Computed values

Calculations on L12 FePd₃ with r²SCAN yield a magnetic moment of 1.10 μB/atom. Experiment gives it a saturation moment per atom of 1.1 μB (Cu3Au type, polycrystal, atomically ordered, extrapolated to 0 K, magnetisation).